Computed values

HSE06 on r2SCAN geometries run on amorphous indium gallium oxide with an atomic In:Ga ratio of 1:1, In atom (bonded to 6 O; to 5 O without the defect; 2.61 Å from the defect) at interstitial H (charge -1; as a hydroxyl; nearest metals Ga at 2.6 Å, In at 2.6 Å, In at 2.6 Å, Ga at 3.1 Å and In at 3.2 Å) (remark: such values missed their lab check, which had only other elements; a learned potential made the glass; it may ionize in a larger cell; metals trap two of the electrons, and in HSE06 such forms are almost never as stable as charge +1; includes a lasting rearrangement of the glass) finished: quadrupole coupling C_Q of ¹¹⁵In = 197 MHz
rev-vdW-DF2 run on pristine RuAl(110), ordered monolayer of the phosphonic acid C11H26NO3P (R-PO(OH)2 → RPO3H* + ½ H2, R = 11-aminoundecyl) (remark: not checked against measurements; r2SCAN+rVV10's magnetism here may be an artefact; a small difference, which magnifies errors) finished: reaction energy per added molecule (on going from 3.19 to 3.99 per nm², negative if favourable) = -2.4 eV
TASK on r2SCAN geometries run on AlAs (F-43m) with Mg on 3.12% of the Al sites (6.8×10²⁰ cm⁻³), periodic array of neutral dopants, at the undoped r2SCAN lattice, no spin-orbit coupling (remark: not checked against measurements) finished: shift of the valence band edge on doping (aligned at the host's cores) = 0.077 eV, spectral weight kept by the valence band edge = 94 %, share of the valence band edge on Mg = 0.7 %, shift of the conduction band edge on doping (aligned at the host's cores) = 0.052 eV, spectral weight kept by the conduction band edge = 99 %, share of the conduction band edge on Mg = 0.4 %
B3LYP-D4/C-PCM run on third intermediate in the aqueous cleavage of the Si-O bond of Si(OH)2F-OH by H3PO4 with H3O⁺, 3 further explicit waters, etchant at 1 mol/L, its parts already together, associative path; at this point: adduct finished: Si-O distance (bond to the leaving group) = 1.711 Å
ωB97M-V//r2SCAN+rVV10 run on AlN(10-10) clean surface, reaction MeOH → OMe* + H* (dissociative adsorption), slab model with a 0.93 nm² lateral cell (remark: r2SCAN+rVV10 missed its lab check on barriers) finished: activation barrier (from the adsorbed state) = 0.15 eV, transition-state energy (relative to the separated reactants) = -1.47 eV, reverse barrier = 1.64 eV
DD-r2SCAN run on monoclinic HfO2 in P21/c, V_{O}-Si_{Hf} associate, O site with Hf coordination number 3 and average bond distance 2.08 Å, supercell moment 0 μB for charge +2, 1 μB for charge +1 (remark: one charge is never the lowest (negative U); from an extrapolated curve; such barriers missed their lab check, and real ones can be far lower) finished: classical capture barrier from the configuration-coordinate curves (electron capture at charge +2) = 0.07 eV
r2SCAN with HSE06 band edges run on normal spinel Al2MgO4, Pb_{Mg}, chemical potentials referenced to the elemental phases (remark: not checked against measurements) finished: formation energy with Fermi level in mid gap = 6.71 eV, most stable charge with Fermi level in mid gap = 0.00 e
DFT (r2SCAN) run on Mo Σ5 (001) twist GB (bcc) with Pd, A = 0.99 nm² per solute (remark: only its sign was checked against measurements) finished: Rice-Wang change in the work of separation per solute atom (negative if embrittling) (solute at its most stable site on either fracture surface) = -0.85 eV, change in the work of separation per area (solute at its most stable site on either fracture surface) = -0.14 J/m²
r2SCAN+rVV10 on rev-vdW-DF2 geometries run on Si(111), with one OH on each top Si atom, ordered monolayer of the aminosilane C12H29NSi (O-H* + R-SiMe2(NMe2) → O-SiMe2R* + HNMe2, R = octyl), 3.13 × 10¹⁴ molecules/cm², 2 per cell (remark: this kind of calculation missed its lab check; such changes were mostly too negative; includes a rearrangement of the surface) finished: change in work function on coating (the step in the vacuum level, with no band bending) = -0.30 eV
transition-state theory on HSE06-D3(BJ)//r2SCAN+rVV10 run on β-Si3N4(0001) at a coverage of 6.0 F nm⁻² plus 6.0 NH nm⁻², ligand transfer F* + HBr → Br* + HF, which hands Br to a top Si atom (originally bonded to 3 N and 1 F), periodic surface cell, 1.50 nm² in area (remark: r2SCAN+rVV10 missed its lab check on barriers) finished: log10 of the rate of crossing the barrier in s⁻¹ (from the gas at 1 Torr, per free site, 150 °C) = -20.5, log10 of the rate of crossing the barrier in s⁻¹ (from the gas at 1 Torr, per free site, 250 °C) = -16.1, log10 of the rate of crossing the barrier in s⁻¹ (from the gas at 1 Torr, per free site, 350 °C) = -13.1, log10 of the rate constant of crossing the barrier in s⁻¹ (from the adsorbed state, 150 °C) = -14.2, log10 of the rate constant of crossing the barrier in s⁻¹ (from the adsorbed state, 250 °C) = -9.4, log10 of the rate constant of crossing the barrier in s⁻¹ (from the adsorbed state, 350 °C) = -6.0
r2SCAN + T-matrix and Boltzmann transport run on periclase (MgO), B_{O}, defect conc. 1E20/cm³, zero charge, 3 unpaired e⁻, temp. 300 K, relaxation-time approx. (remark: this method missed its lab check; leaves out scattering by the defect's spin or reorientation) finished: phonon frequency (below which 50% of the heat is carried) = 5.9 THz, phonon mean free path (below which 50% of the heat is carried) = 39 nm
DFT (PBEsol) run on Ag adatom on single-layer 1T-ZrS2 (remark: the same calculation in r2SCAN+rVV10 missed its lab check on barriers) finished: hopping diffusion barrier in the easiest direction = 0.271 eV
r2SCAN on r2SCAN+rVV10 geometries run on uncovered (111) face of iridium, surface Ir atom (bonded to 9 Ir, and to Al of the adsorbate; level with the adsorbate-free surface's top heavy atom) beside intact adsorbed Al(NMe2)3, adsorbed at a surface density of 0.98 × 10¹⁴ per cm² finished: Bader charge of Ir (ground state) = -0.57 e, Bader charge of Ir (with the core hole, counting its charge) = -0.67 e
hybrid DFT (HSE06) run on Sn on Ga's site near the interface of amorphous HfO2 on amorphous InGa3Zn2O8, 0.4 Å into the amorphous InGa3Zn2O8 from interface 2, at a site bonded to 4 O (remark: one site in one model; not converged with the cell's size; this method missed its lab check) finished: effective correlation energy U (charge 0) = -0.48 eV
HSE06 ΔSCF on r2SCAN geometries run on zircon-type HfSiO4, Ti_{Hf}-F_{O} associate, charge +1, atom: F with 1 Si at 1.66 Å and 1 Hf at 2.22 Å, part of the defect (remark: such values missed their lab check, which had only other elements) finished: core-level F 1s binding-energy shift (relative to F on O's site at charge +1) = -0.24 eV
G0W0@ωB97X-D3(BJ)//ωB97X-D3(BJ) run on gaseous TaCl4(hfac), name: tetrachloro(hexafluoroacetylacetonato)tantalum (remark: not checked against measurements) finished: binding energy of occupied level 19 (counted from the highest, with levels of like energy grouped) = 17.2 eV, binding energy of occupied level 20 (counted from the highest, with levels of like energy grouped) = 17.5 eV, binding energy of occupied level 21 (counted from the highest, with levels of like energy grouped) = 17.6 eV, binding energy of occupied level 22 (counted from the highest, with levels of like energy grouped) = 18.6 eV, binding energy of occupied level 23 (counted from the highest, with levels of like energy grouped) = 19.6 eV, binding energy of occupied level 24 (counted from the highest, with levels of like energy grouped) = 21.1 eV
r2SCAN on r2SCAN+rVV10 geometries run on uncovered (111) face of platinum, surface Pt atom (bonded to 9 Pt, and to C and Co of the adsorbate; 0.2 Å above the adsorbate-free surface's top heavy atom) beside the adsorbed product of the step Co(C5H5)(CO)* → Co(C5H5)* + CO* (earlier: CoCp(CO)2 dissociates at its bond to CO), adsorbed at a surface density of 0.94 × 10¹⁴ per cm² (remark: the program warned about the relaxation's electronic state; the product may have lower forms) finished: Bader charge of Pt (ground state) = -0.04 e, Bader charge of Pt (with the core hole, counting its charge) = 0.03 e
ωB97M-V/C-PCM//B3LYP-D4 run on aqueous reaction in which H2O2 combined with NH3 oxidizes the silicon–silicon bond of Si(SiH3)2F-SiH3 (a molecular model of silicon), 3 additional explicit water molecules, 1 M preassociated etchant, stepwise oxidation (remark: this method missed its lab check; in ωB97M-V/SMD it lies below a neighboring minimum, so is no barrier from that side) finished: Gibbs energy of the first transition state relative to the separated reactants (Si-O forms and H transfer, 25 °C) = 27.5 kJ/mol
PBEsol on r2SCAN geometries run on excess Mo atom in non-crystalline TiO2, q = +6, cell-to-cell mean (remark: not checked against measurements; a learned potential made the glass; a saddle is unconfirmed; a lower path may be missing) finished: barrier to migrate 10 Å from its lowest site = 3.76 eV
r2SCAN ΔSCF on r2SCAN+rVV10 geometries run on clean C54-TiSi2(001), surface Ti atom (bonded to 7 Si, and to Br of the adsorbate; level with the adsorbate-free surface's top heavy atom) beside adsorbed atomic Br, adsorbed at a surface density of 0.64 × 10¹⁴ per cm² (remark: its lab check passed, but had no case like this; the thin slab distorts; the surface is metastable, as it has a lower form; includes a rearrangement of the slab; a bond of the surface opens) finished: core-level Ti 2p3/2 binding-energy shift (relative to the substrate's own line) = 0.66 eV, initial-state part of the Ti 2p3/2 shift (relative to the substrate's own line) = 1.02 eV, final-state (screening) part of the Ti 2p3/2 shift (relative to the substrate's own line) = -0.36 eV
rev-vdW-DF2//r2SCAN+rVV10 run on hydroxylated ZrO2(001) of the monoclinic phase, with 7.5 bridging OH groups per nm², reaction O-H* + TaCl5 → O-TaCl4* + HCl (first ligand exchange), simulation box cross-sectional area: 1.07 nm2 (remark: r2SCAN+rVV10 missed its lab check on barriers; a higher saddle may lie on the way; a lower path may exist; the saddle may be that of another motion) finished: activation barrier (from an intermediate) = 1.33 eV, transition-state energy (relative to the separated reactants) = -0.90 eV, reverse barrier (from an intermediate) = 1.20 eV
r2SCAN molecular dynamics run on Cl-exchanged α-quartz SiO2(0001) (9.7 geminal silanols per nm², 9.7 OH→Cl exchanges per nm²), one impact of a neutral 25 eV Ar atom, normally incident, aimed 1.93 Å from Cl at height 0.7 Å and 0.54 Å from O at depth 1.4 Å, substrate temperature 0 K, depths relative to the highest substrate atom, negative above it (remark: the total energy wasn't well conserved; one trajectory, not a mean) finished: kinetic energy of the slab (at 39.6 fs) = 4.64 eV, kinetic energy of the slab (at 116.7 fs) = 9.97 eV, kinetic energy of the slab (at 228.9 fs) = 9.46 eV, kinetic energy of the slab (at 354.8 fs) = 5.68 eV, kinetic energy of the slab (at 518.5 fs) = 4.52 eV
PBEsol on HSE06 geometries run on rutile SnO2 in P42/mnm, In on Sn's site, charge +1, spin 1, about C2v symmetry, nucleus: O with 2 Sn at 2.17 to 2.18 Å and 1 In at 2.31 Å, with the most spin, mean of 2 alike (remark: not a gapped ground state in this method) finished: isotropic ¹⁷O hyperfine coupling a = -9.60 MHz, axial ¹⁷O hyperfine coupling b (A∥ = a + 2b) = -37.5 MHz, quadrupole coupling eQVzz/h of ¹⁷O = -4.69 MHz, net spin on the atom (in its Voronoi cell) = 0.525 electrons
RPBE//rev-vdW-DF2 run on adsorbed Al(CH3)F2 on the Al-terminated ZrAl3(110) slab in the D0₂₃ structure (remark: the same calculation in rev-vdW-DF2 missed its lab check) finished: adsorption energy (negative if bound) = -1.36 eV, formation energy (against Al(s), CH4(g), HF(g) and H2(g)) = -3.24 eV